According to r2SCAN+rVV10, polar o-HfO2 (011) (bulk Pmn2_1, free-standing slab, 5 cation layers) (ε∥ = +1.5% (biaxial), both faces clean, (hkl) in the 3.4 × 5.1 × 3.8 Å setting) (remark: not checked against measurements; the k-mesh can miss a band edge) has an IP of the P+ surface of 7.32 eV, an ionisation energy at the polarisation's negative face of 7.32 eV, a depth of the conduction band minimum below the vacuum level of the positive polar face of 2.58 eV, an electron affinity (negative polarization face) of 2.59 eV and a calculated electronic band gap (counting any surface states) of 4.73 eV.

At the r2SCAN+rVV10 level, a freestanding (010)-oriented ZrO2 thin film 6 cation layers thick, cut from the ferroelectric orthorhombic Pca2_1 phase (polar axis: c, adsorbate: O as peroxide, atoms added per face per cell: 2, cell area: 27 Å²) (remark: the same calculation in HSE06 missed its lab check; the k-mesh can miss a band edge) shows an ionization energy from the bulk VBM averaged over both surfaces of 9.32 eV.

At the r2SCAN+rVV10 level, a freestanding (011)-oriented Hf0.5Zr0.5O2 thin film 4 cation layers thick, cut from the ferroelectric orthorhombic Pca2_1 phase (Ps along c, interleaved Hf and Zr atomic layers, each surface carrying 3 H2O and the positive one donating 1 H⁺ to the negative one, counts per 37 Å² cell) (remark: not checked against measurements; sensitive to the arrangement of H; the k-mesh can miss a band edge) shows an IP of the P+ surface of 6.75 eV, an ionisation energy at the polarisation's negative face of 5.91 eV, a depth of the conduction band minimum below the vacuum level of the positive polar face of 2.26 eV, an electron affinity (negative polarization face) of 1.42 eV and a calculated electronic band gap (counting any surface states) of 4.49 eV.